the reaction Ti(CH3)2Cp2* → Ti(cyclo[CCHCHCHCH])(CH3)2(Cp)* + H* on Si-terminated C54-TiSi2(111) precovered with 3.9 N(CH3)2 per nm² (1.82 nm² cell) was studied in RPBE//rev-vdW-DF2 (remark: the surface itself rearranges; the layer rearranges into a higher form than its reference, and a lower one may exist; the search may have missed a lower arrangement of the layer; the barrier may be far too high, as the top wasn't joined to the reactant; no saddle, as the path falls straight to the products; the reactant is unbound in this method, so this means little), where its activation energy along the proposed path, from the adsorbed reactant equals 3.83 eV.
Within RPBE//rev-vdW-DF2, the dissociation of NbI5* into NbI4* and I* on the Si-terminated NbSi2(10-12) surface precovered with 13.7 Si atoms/nm² (1.53 nm² cell) (remark: the surface itself rearranges; the layer has a lower arrangement that the search missed; the barrier may be too high, as the path starts above the reactants' lowest state; no saddle was found on the path) is found to have an activation energy along the proposed path, from the adsorbed reactant of 0.56 eV.
H loss from adsorbed SiHCl3 to give SiCl3* and H* on Ni/Si-terminated NiSi(111) with 7.8 atoms/nm² of predeposited Ni (1.16 nm² cell) was studied in optB88-vdW//rev-vdW-DF2 (remark: the same calculation in rev-vdW-DF2 missed its lab check on clean surfaces' barriers; an adsorbed state may be short-lived; it may split as it lands; no saddle, as the path falls straight to the products), where its activation energy along the proposed path, from the adsorbed reactant equals 0.14 eV.
Within optB88-vdW//rev-vdW-DF2, H2O2* → 2 OH* on O-precovered Mo(110) (10.7 O/nm²) (1.12 nm² cell) (remark: the same calculation in rev-vdW-DF2 missed its lab check on clean surfaces' barriers; an adsorbed state may be short-lived; the layer has a lower arrangement that the search missed; no saddle, as the path falls straight to the products; the top lies below the separated reactants or products) is found to have an activation energy along the proposed path, from the adsorbed reactant of -0.01 eV.
Within rev-vdW-DF2, transfer of the Cp ring from adsorbed Al(CH3CH(CH2)CH3)2(Cp) to the Al-terminated RuAl(100) surface, leaving Al(CH3CH(CH2)CH3)2* (remark: this method missed its lab check; an adsorbate's ring lies on the surface, and has nearly left its metal; no saddle, and the path may rise further) is found to have an activation energy along the proposed path, from the adsorbed reactant of 0.11 eV.
the reaction Al(CH3CH(CH2)CH3)(CH3)* → Al(CH3CH(CH2)CH3)* + CH3* on Al-terminated D023-ZrAl3(110) was studied in RPBE//rev-vdW-DF2 (remark: no saddle, as the path falls straight to the products; the top lies below the separated reactants or products), where its activation energy along the proposed path, from the adsorbed reactant equals -0.03 eV.
Within optB88-vdW//rev-vdW-DF2, the decomposition of surface-bound AlHF2 to surface-bound AlHF and fluorine adatom on Ir(111) (remark: the same calculation in rev-vdW-DF2 missed its lab check; a bond is so stretched that an adsorbate may be little more than its pieces; no saddle was found on the path; the top lies below the separated reactants or products) is found to have an activation energy along the proposed path, from the adsorbed reactant of 1.13 eV.
SiI2CH3* dissociation to SiICH3* + I* on the Ti5Si3(0001) surface exposing both Si and Ti was studied in rev-vdW-DF2 (remark: this method missed its lab check; the program warned about an electronic state; no saddle was found on the path), where its activation energy along the proposed path, from the adsorbed reactant equals 0.74 eV.
the surface reaction Al(CH3)2Cl(ads) → Al(CH3)2(ads) + Cl(ads) on Al/Co-terminated CoAl(110) initially covered with CH2CHCH2 at 3.3 per nm² (0.91 nm² cell) was studied in rev-vdW-DF2 (remark: this method missed its lab check on clean surfaces' barriers; the barrier may be too high, as the path starts above the reactants' lowest state; the layer rearranges into a higher form than its reference, and a lower one may exist; no saddle, and the path may rise further), where its activation energy along the proposed path, from the adsorbed reactant equals 0.49 eV and its barrier along the proposed path, relative to the gas-phase reactant equals -0.98 eV.
Within rev-vdW-DF2, the reaction Al(CH3CH(CH2)CH3)2(iPr-amd)* → Al(CH3CH(CH2)CH3)2* + iPr-amd* on Al/Cu-terminated η2-CuAl(001) (axes b < c < a) (iPr-amd: N,N'-diisopropylacetamidinate) (remark: this method missed its lab check; no saddle, as the path falls straight to the products; the top lies below the separated reactants or products) is found to have an activation energy along the proposed path, from the adsorbed reactant of -0.05 eV and a barrier along the proposed path, relative to the gas-phase reactant of -1.41 eV.
Within RPBE//rev-vdW-DF2, the dissociation of adsorbed TiCl into adsorbed Ti and Cl on the Al-terminated Al3Ti(110) surface precovered with 5.7 Al(CH3) per nm² (1.4 nm² cell) (remark: the layer has a lower arrangement that the search missed; the search may have missed a lower arrangement of the layer; no saddle, and the path may rise further) is found to have an activation energy along the proposed path, from the adsorbed reactant of 0.86 eV.
the reaction Mo(PF3)2* → Mo(PF3)* + PF3* on Mo/Si-terminated tetragonal MoSi2(110) was studied in optB88-vdW//rev-vdW-DF2 (remark: the same calculation in rev-vdW-DF2 missed its lab check; a ligand is bound by another atom than usual; no saddle was found on the path), where its activation energy along the proposed path, from the adsorbed reactant equals 0.17 eV.
the reaction Al(CH3CH(CH2)CH3)(Cp)* → Al(Cp)* + CH3CH(CH2)CH3* on Al-terminated γ-TiAl(110) was studied in r2SCAN+rVV10//rev-vdW-DF2 (remark: the same calculation in rev-vdW-DF2 missed its lab check; no saddle, as the path falls straight to the products; the slab's lower magnetic state isn't used), where its activation energy along the proposed path, from the adsorbed reactant equals 0.13 eV.
Within r2SCAN+rVV10//rev-vdW-DF2, Mo(NH3)P(ad) → Mo(NH3)(ad) + P(ad) on β-Mo2N(001) (Mo/N-terminated) (remark: the same calculation in rev-vdW-DF2 missed its lab check; an earlier saddle may be higher; no saddle was found on the path) is found to have an activation energy along the proposed path, from the adsorbed reactant of 0.50 eV.
Within RPBE//rev-vdW-DF2, the reaction Al(CH3)2Cl* → Al(CH3)2* + Cl* on Al/Sc-terminated Al3Sc(111) precovered with 10.3 Sc per nm² (1.16 nm² cell) (remark: the surface itself rearranges; the program warned about an electronic state; an adsorbed state may be short-lived; it may split as it lands; no saddle was found on the path) is found to have an activation energy along the proposed path, from the adsorbed reactant of 0.08 eV.
Within r2SCAN+rVV10//rev-vdW-DF2, the reaction BCl2* → BCl* + Cl* on Rh(100) (remark: the same calculation in rev-vdW-DF2 missed its lab check; no saddle was found on the path) is found to have an activation energy along the proposed path, from the adsorbed reactant of 0.29 eV.